DFT results

a-InGaZnO4, In atom (neighbours O at 2.11, 2.14, 2.15, 2.15, 2.18 and 2.34 Å; nearest metal Ga at 3.07 Å; 4.5 Å from the defect) at interstitial H (charge 0; as H on metal; nearest metals Zn at 1.7 Å, In at 2.1 Å, In at 2.7 Å, In at 3.1 Å and Ga at 3.3 Å)
functional: HSE06 on r2SCAN geometries
remark: a learned potential made the glass; the structure isn't a minimum in HSE06; this form is never the stable one in HSE06
integrated s spin density within the atom's PAW sphere: -0.002 electrons
p component of the local spin magnetization in the PAW sphere: 0.002 electrons
d-projected spin population within the atomic PAW sphere: 0.004 electrons

(2×1)-reconstructed Si(100) with each dimer atom capped by a single H compared with amorphous SiO2 bearing 4.1 OH/nm², initial uptake of tricarbonyl(trimethylenemethane)ruthenium with no inhibitor, partial pressure of the precursor: 10 Pa
functional: transition-state theory on r2SCAN+rVV10 (no better than guessing on published processes)
remark: this method missed its lab check on sticking probabilities; first steps on ideal surfaces, not a film's selectivity; one patch of a glass that a learned potential made; the reference surface relaxed to a lower form; the slab has a lower form; this approach missed its lab check on selectivity; uptake on H-terminated Si is rough
log10 of the uptake rate on hydrogen-terminated silicon relative to SiO2 at 150 °C: -10.1

a-SiO2 with an OH site density of 4.1 sites/nm², reaction O-H* + MoCl5 → O-MoCl4* + HCl at a full inhibitor layer of benzotriazole (bound by benzotriazole + OH* → C6H4N3* + H2O; 2.1 per nm²), 1.45 nm² surface unit cell, gas-phase pressure of 10 Pa
functional: transition-state theory on rev-vdW-DF2//r2SCAN+rVV10
remark: not checked against measurements; one patch of a glass that a learned potential made; the slab has a lower form; with estimated vibrations
Arrhenius activation energy for reaction from the adsorbed state (400 °C): 0.91 eV
log10 of the forward rate constant from the adsorbed state (s⁻¹) at 400 °C: 6.4
log10 of the reverse rate constant in s⁻¹ at 400 °C: 10.2
log10 of the reactive sticking coefficient at 400 °C: -5.5

4H-SiC [P63mc], O on C's site next to interstitial H, in its lowest form at each charge
functional: r2SCAN
remark: not checked against measurements
relaxation volume in charge state -1 with the Fermi level at the valence band maximum: 5.2 Å^3
ΔV_rel (q = -1, EF = EC): 4.9 Å^3
strain derivative of the defect formation energy, dE_f/dε, for biaxial tension in the (001) plane, q = -1, EF at the VBM: 32 meV/%
dE_f/dε for uniaxial stress ∥ [100] (ε > 0 in tension, q = -1, EF = E_VBM, min. over orientations): -31 meV/%
max ∂E_form/∂ε for [100] uniaxial stress, tension positive, maximum taken over orientations, charge state q = -1, εF = VBM: 97 meV/%